DFT results

tetragonal Pd4Te (P-421c)
functional: DFT-r2SCAN
cell volume per atom: 17.2 A^3/atom

Sr2Nb5O9 (P4/mmm)
functional: DFT-r2SCAN
lightness (L*): 65
a*: -7
CIELAB yellow-blue coordinate b*: 13
metric chroma C*ab: 15

CoAl2TeO8 (Cmmm)
functional: r²SCAN+U
calculated band-gap energy: 0.70 eV

orthorhombic CsH2Te (Cmcm)
functional: r²SCAN+rVV10
electronic density of states N(EF) with SO coupling: 0.09 per eV per atom